First-principles data

We ran DD-PBE0 on HSE06 geometries on the Pt_Al defect in wurtzite aluminum nitride (charge +1, spin 1, about C3v symmetry, nucleus: Al with 4 N at 1.88 to 1.94 Å, 3.22 Å from the atom with the most spin, mean of 3 alike) and found that its quadrupole coupling eQVzz/h of ²⁷Al is 3.91 MHz and its net spin on the atom (in its Voronoi cell) is 0.004 electrons.